Calculated properties

Formula  Space group  System  Functional  Remark  Surface energy γ [J m-2]
ScMoSi  Pnma  (102) surface  r2SCAN meta-GGA  -  2.22
tetragonal Zr5Te4(210)  I4/m  -  r2SCAN meta-GGA  -  0.63
hexagonal LaRhHg(10-10)  P-62m  -  r2SCAN meta-GGA  -  0.86
pyrochlore La2Hf2O7(331)  Fd-3m  -  r2SCAN meta-GGA  may be polar  1.42
Fe3NiSi  R3m  (10-17) surface  r2SCAN meta-GGA  -  2.22
orthorhombic Pb5ZrTi4O15(170)  Cmm2  -  r2SCAN+rVV10  -  1.06
rocksalt PbTe(110)  Fm-3m  -  r2SCAN+rVV10  -  0.44
tetragonal Cs5AgO2Te(112)  P4/mmm  -  r2SCAN meta-GGA  -  0.23
Mg3ZnS4  Pmn21  (110) surface  r2SCAN meta-GGA  -  0.59
cubic Al8SbAs7(100)  F-43m  -  r2SCAN meta-GGA  -  1.12
tetragonal Al2AsP(112)  P-4m2  -  r2SCAN+rVV10  -  1.06
monoclinic Sc5Se2(010)  C2/c  -  r2SCAN meta-GGA  -  1.13